Formula  Symmetry  Functional  Result
Ag9La3Pd2  Immm, no. 71  DFT (r2SCAN)  spectral width of the hyperbolic regime 0.00 eV; average interband contribution to Im(ε) in the 800–2500 nm range 41
HgMgSe2  Cm, no. 8  r2SCAN+rVV10  average net Bader charge per Mg atom 1.65 e; average net Bader charge per Hg atom 0.44 e; average net Bader charge per Se atom -1.04 e
Al6CaPt  P4/mmm, no. 123  DFT (r2SCAN)  incompressibility 85 GPa
Bi2Mg2Sr  C2/m, no. 12  r2SCAN shifted to the HSE06 gap + SOC  RI (long-wavelength limit) 3.88; high-frequency dielectric constant 15.1; refractive index at 589 nm 4.52; long-wavelength Δn 0.701; birefringence value (Δn) at λ = 589 nm 0.876; direct optical absorption onset E_onset at 1 μm⁻¹ 0.54 eV
La2Cu2Ag3  C2/m  DFT (r2SCAN)  Ag 4d electron count per atom (filled states) 9.8; Ag 4d-band center vs. E_F (occupied states) -5.16 eV
Bi2ClO4Tm  P4/mmm, no. 123  DFT (r2SCAN)  CBM effective mass 0.29 m₀
Mg2Pd8Se  Immm, no. 71  DFT (r2SCAN)  real part of the dielectric constant at a wavelength of 633 nm -2.8; imaginary part of the dielectric constant at a wavelength of 633 nm 19
C8H10N4NiO6S2  P-1, no. 2  r2SCAN+rVV10  bulk/shear modulus ratio 2.23; longitudinal speed of sound 5.07 km/s; S-wave velocity V_S 2.69 km/s; average sound velocity 3.00 km/s; Debye temp. 421 K; κ_L,min 1.3 W m-1 K-1